InAsO<sub>4</sub> (space group I4<sub>1</sub>/amd, No. 141) by PBEsol -> calculated bandgap 1.70 eV